First-principles data

Calculations on Sr4BaO5 (space group C2/m, No. 12) with r2SCAN meta-GGA yield a static relative permittivity of 21.4.